Calculated properties

Crystal & Symmetry & Case & Method & Result \\
\hline
MgCdZn$_{2}$O$_{4}$ & P3m1 & uniaxially strained by +0.75% along [11-20] & DFT-PBEsol & unit-cell parameter a 3.314 Å; lattice parameter c 10.79 Å; ρ 5.332 g/cm³; mean nearest-neighbour (NN) spacing 1.992 Å; minimum distance from O to its nearest neighbors 1.952 Å; maximum first-shell O–neighbour separation r$_{max}$ 2.217 Å \\
V$_{3}$Fe$_{3}$C$_{4}$ & Amm2 & - & DFT-PBE & unit-cell parameter a 2.980 Å; lattice parameter b 7.755 Å; lattice parameter c 7.974 Å \\
HfPtS$_{4}$ & P2/m & -0.8% biaxial strain parallel to (001) & PBE+D3(BJ) & unit-cell parameter a 5.590 Å; lattice parameter b 3.567 Å; lattice parameter c 5.904 Å; ρ 7.084 g/cm³; mean nearest-neighbour (NN) spacing 2.442 Å; minimum distance from S to its nearest neighbors 2.413 Å \\
AlB$_{2}$As$_{3}$ & P-6m2 & external pressure of 4 GPa & PBE+D3(BJ) & unit-cell parameter a 3.349 Å; lattice parameter c 20.17 Å; ρ 4.633 g/cm³; mean nearest-neighbour (NN) spacing 2.074 Å; minimum distance from B to its nearest neighbors 1.934 Å; maximum first-shell B–neighbour separation r$_{max}$ 2.104 Å \\